DFT results

[r²SCAN] Rh2Ti4S9 in P-3c1: ε2^inter(3 eV) = 9.4, ε2^inter(5 eV) = 8.0
[r²SCAN] Ba2MgZn3Al4 in P-4m2: ε2^inter(3 eV) = 14, ε2^inter(5 eV) = 4.1
[r²SCAN] Ga5Al in P21/m: ε2^inter(0.5 eV) = 86, ε2^inter(0.75 eV) = 51, ε2^inter(1 eV) = 62, ε2^inter(1.25 eV) = 53, ε2^inter(1.5 eV) = 44, ε2^inter(2 eV) = 49
[r²SCAN] ZrNiRhPt in Pmmm: ε2^inter(0.5 eV) = 13, ε2^inter(0.75 eV) = 19, ε2^inter(1 eV) = 21, ε2^inter(1.25 eV) = 21, ε2^inter(1.5 eV) = 19, ε2^inter(2 eV) = 29